Calculated properties

compound	space group	case	method	remark	result
InGaN2	Pmc21	N on In's site	r2SCAN with HSE06 band edges	-	transition level above valence band (+2/0) 0.83 eV; transition level below conduction band (+2/0) 0.76 eV
Ti3Te	I-4	-	r²SCAN	-	nearest neighbours (Ti–Ti) 2.71 Å; nearest neighbours (Ti–Te) 2.72 Å
4H-SiC	-	F_C-N_C	HSE06	F_C–N_C(+4) may not be converged	binding energy (positive if they attract) (F_C(+3) + N_C(+1) → F_C–N_C(+4)) -1.18 eV
WMg3N4	Pmn2_1	W_Mg, site 4b at 0.25 0.33 0.5	r2SCAN with HSE06 band edges	-	emission width at 300 K (electron capture at charge +2) 0.53 eV
wurtzite AlSb	P63mc	(10-10) surface, ending in AlSb over AlSb	r2SCAN+rVV10	-	empty surface states below conduction bottom 0.21 eV; tensile surface stress averaged over directions 0.5 N/m
CdCl2-type NiO2	-	(0001) face, terminated by O over Ni, from the bulk band edges	HSE06	-	ionization energy 9.46 eV
PbCl2-type CaF2	-	(100) face, terminated by F over F and 2 Ca	r²SCAN	-	computed gap at face 7.16 eV
In2ZnTeSe3	P1	Li_Zn	HSE06	further charges may be stable	transition level above valence band (0/-1) 0.05 eV; transition level below conduction band (0/-1) 1.60 eV
c-BN	-	Mg_B-V_B	r²SCAN	Mg_B–v_B can rearrange into a lower defect	binding energy (positive if they attract) (Mg_B(-1) + v_B(0) → Mg_B–v_B(-1)) 0.03 eV; binding energy (positive if they attract) (Mg_B(-1) + v_B(-1) → Mg_B–v_B(-2)) -0.27 eV; binding energy (positive if they attract) (Mg_B(-1) + v_B(-2) → Mg_B–v_B(-3)) -0.26 eV
ZnAgAsO4	I-4	N_O	r2SCAN with HSE06 band edges	-	transition level above valence band (0/-1) 1.72 eV; transition level below conduction band (0/-1) 1.08 eV
C	Fd-3m	O_C-Sn_C	HSE06	-	binding energy (positive if they attract) (Fermi level at the valence band's top) 2.78 eV; binding energy (positive if they attract) (Fermi level at mid-gap) 3.57 eV; binding energy (positive if they attract) (Fermi level at the conduction band's bottom) 5.06 eV; binding energy (positive if they attract) (between neutral defects) 3.57 eV
C14 Laves phase Fe2Ta	-	isolated Si solute atom	r²SCAN	it replaces Fe; with a chemical potential of -0.05 eV for the replaced atom	heat of solution from its element -1.68 eV
triclinic MoZnO4	-	(01-1) face, terminated by O over 2 O, from the bulk band edges	r²SCAN	-	ionization energy 7.55 eV
Cd3BeTe4	P-43m	Cd on Te's site	HSE06	-	transition level above valence band (+2/+1) 1.00 eV; transition level below conduction band (+2/+1) 1.10 eV; transition level above valence band (+1/0) 1.00 eV; transition level below conduction band (+1/0) 1.09 eV; transition level above valence band (0/-1) 1.77 eV; transition level below conduction band (0/-1) 0.33 eV
MnSr2O3Cl	P4/nmm	-	r²SCAN	-	site moments (Mn) 3.26 μB
Ga0.867Au0.133Sb	F-43m	random alloy	r2SCAN+rVV10	Its Au was calculated without spin, though such an ion may have a moment. In our three tests the state with spin was the lower, so these values may be a wrong state's	mixing energy 17.9 meV/atom; interaction parameter 0.310 eV per shared site; density 6.08 g/cm³; volume above Vegard's law 0.0 %
tetragonal BaTiO3	P4mm	Ta on Ti's site, in the growth that favours it most	r2SCAN with HSE06 band edges	further charges may be stable; By its imaginary polar vibration the perfect crystal would distort at 0 K, and these numbers are for the undistorted form	formation energy with Fermi level in mid gap -1.44 eV
Al3PtY3Ge2	P-62m	(11-20) face, terminated by 2 Al over PtGe2	r²SCAN	-	work function 3.97 eV
SrFe3O13P3	P2_1/m	(10-1) face, terminated by SrO over P	r2SCAN+U	-	moment within spheres of topmost atoms (Fe) 3.66 μB
V2ZnCuO7	C2	(001) face, terminated by Zn over O, from the bulk band edges	HSE06	-	ionization energy 7.45 eV
SrGe2P2	P4_2mc	C_P, in the growth that favours it most	r2SCAN with HSE06 band edges	-	formation energy with Fermi level in mid gap 2.84 eV
hexagonal CrSi2	-	(10-11) face, terminated by a half-occupied layer of Si over Si	r²SCAN	-	tensile surface stress averaged over directions 3.4 N/m
GaNiTa	F-43m	(110) face, terminated by a half-occupied layer of GaNiTa over GaNiTa	r²SCAN	-	outer atoms move out from slab middle (Ta) -0.06 Å; outer atoms move out from slab middle (Ni) -0.11 Å; outer atoms move out from slab middle (Ga) -0.20 Å
AlN	-	S_N-Sc_Al	HSE06	-	binding energy (positive if they attract) (S_N(+1) + Sc_Al(0) → S_N–Sc_Al(+1)) 0.02 eV; binding energy (positive if they attract) (S_N(0) + Sc_Al(0) → S_N–Sc_Al(0)) 0.43 eV